tetragonal GeMg4O5 (space group #139) / r2SCAN / volume 10.2 A^3/atom
rhombohedral Pb4MgSe3Te2 (space group #166) / HSE06 / calculated Eg^dir 1.107 eV / hole effective mass (harmonic mean over directions) 0.162 m0
TiMo2Cu (space group P4mm) / r2SCAN / DOS within ~0.2 eV of EF 0.897 states/eV per atom / average Fermi velocity 2.537 10⁵ m/s
PbZnSeTe (space group P2/m) / PET-OMat-S (machine-learned potential) / bulk modulus B0 45 GPa